Calculated properties

| Compound | Symmetry | Case | Method | Result |
|---|---|---|---|---|
| GaSnSb | P-3m1 | +3% axial strain in the [1-100] direction | r2SCAN | unit cell dimension a 4.555 Å; unit-cell parameter c 10.83 Å; mass density 5.398 g/cm^3; average nearest-neighbour interatomic distance 2.661 Å; minimum first-shell coordination distance d_min of Sb 2.731 Å; longest Sb–neighbour distance in the first coordination sphere 2.828 Å |
| chalcopyrite AgAlTe2 | - | +1.6% axial strain in the [110] direction | r2SCAN | total (electronic + ionic) dielectric constant 9.6 |